r²SCAN+U predicts that trigonal MnIrAsO₆ (P3̄1c, trigonal) has an As 4p electron count per atom (filled states) of 1.1, a DOS-weighted average of E − EF over occupied As 4p states of -7.07 eV, an O 2p electron count per atom (filled states) of 4.9 and a DOS-weighted average of E − EF over occupied O 2p states of -4.49 eV. HSE06 predicts that monoclinic SiAs₂ (silicon diarsenide) (C2/m, monoclinic) has a theoretical band-gap energy of 0.89 eV. r2SCAN gives tetragonal La₄Ge₂Sb (I4̄2d, tetragonal) a La 5d electron count per atom (filled states) of 2.0, a DOS-weighted average of E − EF over occupied La 5d states of -2.07 eV, a La 4f electron count per atom (filled states) of 0.1, a DOS-weighted average of E − EF over occupied La 4f states of -1.49 eV, a Ge 4s electron count per atom (filled states) of 1.4 and a DOS-weighted average of E − EF over occupied Ge 4s states of -7.81 eV. r2SCAN predicts that monoclinic Hf₂CuAs (P2₁/m, monoclinic) has a V/N of 17.4 Å³/atom.